First-principles data

## cubic Zn6TiO8 in Fm-3m
r²SCAN results
density: 6.091 g/cm³
mean distance to the nearest neighbour: 2.054 Å
lattice constant a: 8.525 Å
mean distance from the Ti site to its 6 nearest neighbours: 1.965 Å

## Sn7C3 in Imm2
r²SCAN results
density: 6.327 g/cm³
mean distance to the nearest neighbour: 2.342 Å
lattice constant a: 3.545 Å
lattice constant b: 3.559 Å
lattice constant c: 36.07 Å
mean distance from the Sn site to its first shell of neighbours: 2.623 Å

## monoclinic BaC2N2Se2 in C2/c
r²SCAN results
density: 3.499 g/cm³
mean distance to the nearest neighbour: 1.588 Å
lattice constant a: 10.89 Å
lattice constant b: 7.008 Å
lattice constant c: 8.639 Å
β of the conventional cell: 90.08 °

## monoclinic Ba3Rh6ZnCd2 in C2/m
r²SCAN results
density: 7.342 g/cm³
mean distance to the nearest neighbour: 2.680 Å
lattice constant a: 7.945 Å
lattice constant b: 13.77 Å
lattice constant c: 6.064 Å
β of the conventional cell: 115.8 °

## trigonal Ba3CaFeRuO9 in P3m1
r²SCAN results
density: 6.134 g/cm³
mean distance to the nearest neighbour: 2.096 Å
lattice constant a: 5.752 Å
lattice constant c: 7.115 Å
mean distance from Ru to its 6 nearest neighbours: 1.975 Å
mean distance from Fe to its 6 nearest neighbours: 1.894 Å

## tetragonal Pd5PtCu2 in I4/mmm
r²SCAN results
density: 12.56 g/cm³
mean distance to the nearest neighbour: 2.645 Å
lattice constant a: 3.881 Å
lattice constant c: 15.00 Å
mean distance from Pt to its 12 nearest neighbours: 2.773 Å
mean distance from Pd to its 12 nearest neighbours: 2.726 Å

## monoclinic CsRbK2Au2Sb2 in Pm
r²SCAN results
density: 5.180 g/cm³
mean distance to the nearest neighbour: 3.120 Å
lattice constant a: 6.565 Å
lattice constant b: 6.914 Å
lattice constant c: 6.971 Å
β of the conventional cell: 108.9 °

## monoclinic AlIn3SbAs3 in Pm
r²SCAN results
density: 5.229 g/cm³
mean distance to the nearest neighbour: 2.587 Å
lattice constant a: 7.078 Å
lattice constant b: 4.308 Å
lattice constant c: 7.477 Å
β of the conventional cell: 90.04 °